First-principles data

## PdCrO2 in C2/m, neutral B interstitial, 32-atom cell
r2SCAN meta-GGA results
near-Fermi-level density of states (DOS, window half-width ≈ 0.4 eV): 0.251 states/eV per atom
DOS spin polarization near EF: 1.95 %
M_tot per cell: 0.909 Bohr magnetons
maximum spin magnetic moment on a single atom: 2.240 Bohr magnetons

## GeO8Si2Sn in P1
RPBE results
remark: doubtful: it includes the strain energy of another functional's geometry
mixing energy relative to GeSiO4 and SnSiO4 in the Pc structure: -14.84 meV atom⁻¹

## NaLiNb2O6 in R3, W substituting for Nb (site 1 of 2), 1 in 8
GGA-PBE results
computed largest Eg near the Fermi energy: 2.399 eV
computed energy gap between occupied and unoccupied states: 0.000 eV

## ScZn2Te3H in P-6m2
GGA-PBEsol results
near-Fermi-level density of states (DOS, window half-width ≈ 0.2 eV): 0.150 states/eV per atom

## GaIn5N6(10-10) surface in P31m, 5.2 Å thin film
GGA-PBEsol results
CBM depth below vacuum: 4.79 eV

## Al2As3B(11-20) surface in P3m1, 3.8 Å thin film
GGA-PBEsol results
CBM depth below vacuum: 4.00 eV

## La2SSe2 in P-6m2, (11-20) surface, 4.6 Å film
PET-MAD-S 1.6 (machine-learned potential) results
surface formation energy: 0.51 J m⁻²

## O4Pb3Sn in Pm, nanosheet, number of layers: 1
rev-vdW-DF2 results
nearest-neighbor distance averaged over all atoms: 2.206 angstrom
distance between the outermost atomic planes: 2.784 angstrom
unit-cell parameter a: 4.679 angstrom
lattice constant b: 5.589 angstrom

## CoNiGeSi in Pmn21, (010) surface, 5.3 Å film
optB86b-vdW results
near-Fermi-level density of states (DOS, window half-width ≈ 0.2 eV): 0.987 states/eV per atom

## Cd3SSe2 in R3
GGA-PBEsol results
computed largest Eg near the Fermi energy: 0.641 eV
computed energy gap between occupied and unoccupied states: 0.641 eV

## Ti4Co4Sb3As in P-43m
GGA-PBE results
transverse acoustic velocity vT in polycrystalline form: 3.273 km/s
θD from the mean sound velocity: 426.4 K

## TiAl2 in I41/amd
GGA-PBEsol results
E_f: -0.44 eV/atom

## 2H-indium(III) arsenide(10-10) surface, 3.7 Å thin film
GGA-PBE results
CBM depth below vacuum: 3.54 eV
expt.: InAs (zincblende, F-43m): electron affinity = 4.92 eV (298 K)

## disilicon dinitride oxide (Si2N2O) in Cmc2_1, (1 1 0) face, 9.4 Å thin film
GGA-PBE results
CBM depth below vacuum: 3.12 eV

## hexagonal vanadium disilicide(0001) surface, 8.5 Å thin film
GGA-PBEsol results
magnetic moment per atom: 0.23 μ_B/atom

## ordered Ga0.5Al1.5O3 in R3, Si replacing Al (SiAl) (site 3 of 3), 16.7% Si substitution
GGA-PBEsol results
remark: doubtful
M_tot per cell: 0.439 Bohr magnetons
maximum spin magnetic moment on a single atom: 0.188 Bohr magnetons

## MoW2(0 1 0) surface in Cmmm, 14.3 Å thin film
r2SCAN meta-GGA results
remark: doubtful: it includes the strain energy of another functional's geometry
surface formation energy: 3.98 J m⁻²

## GeSe2, (110) film, about 7 Å thick
GGA-PBEsol results
remark: doubtful
total density of states (TDOS) at EF: 0.350 states/eV per atom

## zinc tin nitride (ZnSnN2) in Pca2_1, (1 0 0) face, 14.8 Å thin film
PBE+D3(BJ) results
CBM depth below vacuum: 5.06 eV

## ZrS in P4/nmm, (001) surface, 10.7 Å film
DFT-LDA results
near-Fermi-level density of states (DOS, window half-width ≈ 0.2 eV): 0.594 states/eV per atom

## B2 RuTi in Pm-3m, Zr replacing Ti (ZrTi), 1 in every 16 substituted
r2SCAN meta-GGA results
near-Fermi-level density of states (DOS, window half-width ≈ 0.4 eV): 0.249 states/eV per atom

## C3NV4 in Pm-3m, neutral C vacancy (Vac_C), 32-atom supercell, elemental reference states
GGA-PBEsol results
ΔEf: -0.37 eV

## GeS2Se2Sn, nanosheet
HSE06@PBE results
remark: doubtful
CBM depth below vacuum: 5.26 eV

## metallic rhodium (Rh), (111) thin film, ca. 11 Å thick, outermost rhodium exchanged for platinum
GGA-PBEsol results
near-Fermi-level density of states (DOS, window half-width ≈ 0.2 eV): 1.234 states/eV per atom

## B2Nb3 in P4/mbm
GGA-PBEsol results
near-Fermi-level density of states (DOS, window half-width ≈ 0.4 eV): 0.313 states/eV per atom

## Hf2TiVO8 in Cmm2, neutral V-on-Hf antisite (site 2 of 2), 24-atom cell
GGA-PBEsol results
near-Fermi-level density of states (DOS, window half-width ≈ 0.4 eV): 0.325 states/eV per atom
DOS spin polarization near EF: 93.89 %
M_tot per cell: 2.999 Bohr magnetons
maximum spin magnetic moment on a single atom: 1.108 Bohr magnetons

## NiP4Si3 in Fmm2, neutral Li in an interstitial position (Li_i), 32-atom simulation cell, +0.75% equibiaxial strain parallel to (110)
GGA-PBEsol results
greatest distance moved by any host atom: 0.092 angstrom

## Sr2ZrTiO6 in I4/m, (100) surface, 11.2 Å film
GGA-PBE results
valence band maximum below the vacuum level: 6.09 eV

## orthorhombic barium hydride
GGA-PBE results
remark: doubtful: it includes the strain energy of another functional's geometry
E_f: -0.51 eV/atom
expt.: formation enthalpy = -40.9 kcal/mol (distorted PbCl2 type)

## As2In3Sb(11-20) surface in P3m1, 6.6 Å thin film
MS2 results
valence band maximum below the vacuum level: 4.92 eV

## ordered NiGe0.5Si0.5(0 1 0) surface in Pmc2_1, 16.9 Å thin film
GGA-PBEsol results
nearest-neighbor distance averaged over all atoms: 2.284 angstrom
slab thickness d between the centres of the outermost atoms: 15.41 angstrom
minimum nearest-neighbour distance: 2.215 angstrom

## marcasite-type OsP2 in Pnnm, neutral P vacancy, 24-atom cell
GGA-PBE results
mean radial shift ⟨Δr⟩ of the defect's first neighbours (negative if inward): 0.167 angstrom
greatest distance moved by any host atom: 0.317 angstrom